r2SCAN predicts that Sc₂Ni₄ZnGe₃ (P4̄m2) has a minimum nickel–germanium bond distance d_min of 2.23 Å, a minimum nickel–zinc bond distance d_min of 2.36 Å and a minimum scandium–nickel bond distance d_min of 2.92 Å.
r2SCAN gives Ba2Ca4Ni (I4/mmm) a formation energy of 0.06 eV atom⁻¹.
r2SCAN gives Ba₂Cu₃AuSb₄ (P4̄m2) a lightness (L*) of 73, an a* of -5, a b* value of -5 and a C* of 7.
r2SCAN predicts that PtAg₃Au₁₂ (P4/mmm) has a lightness (L*) of 83, an a* of 6, a b* value of 14 and a C* of 15.
r²SCAN+rVV10 gives Ba₆RhAu (C2/m) an unscreened plasma frequency of 1.99 eV, an rms band velocity at the Fermi level of 3.32 ×10⁵ m/s, an electrical resistivity times electron MFP of 43.2 ×10⁻¹⁶ Ω m², a minimum plasma energy ħω_p of 1.53 eV, a largest principal plasma frequency of 2.29 eV and a resistivity–mean free path product along the best axis of 33.7 ×10⁻¹⁶ Ω m².
r²SCAN+rVV10 predicts that Ta₃VMoSe₁₀ (R3m) has a minimum vanadium–selenium bond distance d_min of 2.51 Å, a minimum molybdenum–selenium bond distance d_min of 2.55 Å and a minimum tantalum–selenium bond distance d_min of 2.58 Å.
r2SCAN gives La₃Mn₂N₅ (Immm) a ρλ along the worst axis of 185 ×10⁻¹⁶ Ω m².
r2SCAN gives Ba₃Cu₂P₄ (C2/m) a lightness (L*) of 65, an a* of 0.00, a b* value of -2 and a C* of 2.
r2SCAN predicts that Na₃La₉O₃(BO₃)₈ (P6̄2m) has a ⟨q_Bader⟩(Na) of 0.89 e, a ⟨q_Bader⟩(La) of 2.21 e, a ⟨q_Bader⟩(B) of 2.40 e and a ⟨q_Bader⟩(O) of -1.55 e.
r²SCAN+rVV10 predicts that La₆CBi₂N (Fm3̄m) has a density of states at the Fermi level of 0.74 per eV per atom.
r2SCAN predicts that Ca₂Au₃GaAl₄ (P4̄m2) has a bare Drude plasma energy of 5.68 eV, a smallest eigenvalue of the unscreened plasma frequency tensor of 4.28 eV, a lowest plasmon energy of 12.86 eV, a −Re(ε)/Im(ε) at a wavelength of 633 nm of 0.62, an absorptance averaged over the solar spectrum in the opaque limit of 32 % and a visible light transmittance of a 10 nm film of 32 %.
r2SCAN gives CeRhPbH₂ (P6₃/mmc) an absolute value of the spin moment μS at the Ce site (SOC included) of 0.99 Bohr magnetons and a net spin moment with SOC of 1.24 μB per formula unit.